Calculated properties

crystal & symmetry & case & functional & remark & result & observed \\
\hline
CaB6 & Pm-3m & - & DFT-r2SCAN & - & ρ 2.46 g/cm^3; cohesive energy of the solid 6.08 eV/atom; electronic DOS g(EF) 0.015 per eV per atom & density = 2.44 g/cm³ (X-ray density) \\
ordered Hf0.5Zr0.5Se & Pmmn & - & r2SCAN+rVV10 & - & bulk modulus B0 125 GPa & - \\
Pd8Pb & I4/mmm & (110)-oriented surface & DFT-r2SCAN & - & surface energy σ 1.44 J m-2 & - \\
CaNb16O40 & I4/mmm & - & DFT-r2SCAN & - & ρ 4.52 g/cm^3; energy above the convex hull of competing phases 17 meV/atom; cohesive energy of the solid 6.74 eV/atom; electronic DOS g(EF) 0.09 per eV per atom & - \\
Ba3MoOSe4 & C2/m & - & DFT-r2SCAN & the magnetic order is undecided & maximum atomic magnetic moment μ_max 0.22 μ_B; Js 0.00 T; absolute DOS spin polarization at EF 0.00 %; energy of the lowest non-ferromagnetic order relative to the ferromagnetic state -1 meV per magnetic atom & - \\
Fe2VAl & Fm-3m & (110)-oriented surface, spin-unpolarized & DFT-r2SCAN & - & surface energy σ 3.30 J m-2 & - \\
Nb2VN3 & P-3m1 & - & DFT-PBEsol & - & elastic shear modulus 210 GPa; Young's modulus E 522 GPa & - \\
CaSi2P2O2 & Fdd2 & - & DFT-r2SCAN & - & average volume per atom 17.5 A^3/atom & - \\
Hf3In2Ga & P2_1 & - & DFT-r2SCAN & - & ρ 11.21 g/cm^3; energy above the convex hull of competing phases 43 meV/atom; cohesive energy of the solid 4.78 eV/atom; electronic DOS g(EF) 0.45 per eV per atom & - \\
ordered Hg0.75Zn0.25Te & I-42m & (001)-oriented surface & r2SCAN+rVV10 & - & surface energy σ 0.26 J m-2 & - \\
AgIn4As3 & P-3m1 & - & r2SCAN+rVV10 & - & average volume per atom 26.4 A^3/atom & - \\
Ti6Co2AuC6 & Cmme & - & DFT-r2SCAN & - & energy above the convex hull of competing phases 70 meV/atom; electronic DOS g(EF) 0.31 per eV per atom & - \\
NiGa2Sb3 & P3m1 & - & r2SCAN+rVV10 & - & E_form -0.17 eV/atom & - \\
CsRbO & R-3m & - & DFT-HSE06 & - & computed smallest direct gap 2.23 eV; computed Eg (with SOC) 1.79 eV & - \\
CaMg8Tc(CN2)10 & P-3m1 & (01-13)-oriented surface & DFT-r2SCAN & - & surface energy σ 0.64 J m-2 & - \\
Lu2NiO4 & Cmc2_1 & - & r2SCAN+U & - & ρ 9.61 g/cm^3; energy above the convex hull of competing phases 112 meV/atom & - \\
ScCo2In & Fm-3m & double counting: fixed, bands: pbesol, kelvin: 600 & PBEsol+DMFT at 600 K with a fixed double counting, paramagnetic & - & paramagnetic DMFT band gap 0.0 eV; DMFT quasiparticle mass enhancement m*/mb 1.61; Sommerfeld coefficient γ per formula unit from DMFT 3.6 mJ/(mol K²); largest persistent on-site moment along one axis in the paramagnetic DMFT solution 0.26 μ_B; largest equal-time local moment ⟨m_z²⟩^(1/2) from dynamical mean-field theory (DMFT) 1.45 μ_B & - \\
NaReSiO6 & P2/c & - & r2SCAN+rVV10 & - & average volume per atom 13.2 A^3/atom & - \\
RuO(NO3)2 & P4bm & - & r2SCAN+rVV10 & - & computed E_gap 0.83 eV & - \\
SnW2Se6 & P312 & - & r2SCAN+rVV10 & - & E_form -0.55 eV/atom & - \\
K2TlInO4 & R-3m & - & DFT-HSE06 & - & computed smallest direct gap 2.56 eV; computed Eg (with SOC) 2.52 eV & - \\
BaRh2Ge2As4 & P-1 & - & DFT-r2SCAN & - & ρ 6.52 g/cm^3; energy above the convex hull of competing phases 157 meV/atom; cohesive energy of the solid 4.07 eV/atom; electronic DOS g(EF) 0.28 per eV per atom & - \\
AuIrO4 & P2/m & - & DFT-r2SCAN & - & E_form -0.43 eV/atom & - \\
Ti4Ta7Mn & P4/mmm & - & DFT-r2SCAN & - & E_form 0.02 eV/atom & - \\
NiNbF8 & P1 & - & r2SCAN+U+rVV10 & the magnetic order is undecided & total magnetic moment per atom 0.10 μB per atom & - \\
Ba2Ru2ZnSb4 & Cm & - & DFT-r2SCAN & - & total magnetic moment per atom 0.00 μB per atom & - \\
ZnAt2 & P-3m1 & (01-13)-oriented surface & DFT-r2SCAN & - & surface energy σ 0.05 J m-2 & - \\
Cs4AgAu3 & Im-3m & (321)-oriented surface & DFT-r2SCAN & - & surface energy σ 0.18 J m-2 & - \\
FeNb6O4 & P4/mmm & - & DFT-PBEsol & - & average volume per atom 12.9 A^3/atom & - \\
LaMn2P2 & I4/mmm & - & DFT-r2SCAN & - & total magnetic moment per atom 0.00 μB per atom & - \\
Hf3Si5 & P-62m & - & DFT-r2SCAN & - & computed E_gap 0.00 eV & - \\
TaFe2 & P6_3/mmc & (11-20)-oriented surface & DFT-r2SCAN & - & work function Φ 4.22 eV & - \\